[MPB, on r²SCAN with the gap of HSE06] tetragonal ZnCN2 (zinc cyanamide) in No. 122: least pitch of two waveguides at 1310 nm = 2005 nm
[an index that was given by hand] Ge4Te3S in R3m, gap: HSE06, wavelength: 1310, height: 262 (remark: with an index that was given by hand): least pitch of two waveguides at 1310 nm = 434 nm, highest principal refractive index at 1310 nm = 5.85
[MPB, on r²SCAN with the gap of HSE06] tetragonal AlHg2CuS4 in No. 121: least pitch of two waveguides at 1310 nm = 1204 nm
[MPB, on r²SCAN+rVV10 with the gap of HSE06] rhombohedral LaTlTe2 in No. 166: least pitch of two waveguides at 1310 nm = 1061 nm
[MPB, on r²SCAN+rVV10 with the gap of HSE06] trigonal Ga2Mg2S5 in No. 164: least pitch of two waveguides at 1310 nm = 1559 nm
[MPB, on r²SCAN with the gap of HSE06] monoclinic InAuSe2 in No. 9: least pitch of two waveguides at 1310 nm = 1157 nm